Calculated properties

[DFT (r2SCAN)] CoPd5 (R32), (0001)-plane biaxial strain: -3%: cell volume per atom = 14.1 Å3/atom